First-principles data

melt-quenched amorphous InGaZnO4 (quench rate 270 K/ps), In atom (bonded to 6 O; 3.48 Å from the defect) at an O vacancy (charge 0; the missing O was bonded to 2 In and 1 Ga; nearest metals Ga at 1.6 Å, In at 1.7 Å, In at 2.5 Å, In at 3.5 Å and In at 3.5 Å) by HSE06 on r2SCAN geometries (remark: such values missed their lab check, which had only other elements; a learned potential made the glass) => quadrupole coupling C_Q of ¹¹⁵In -218 MHz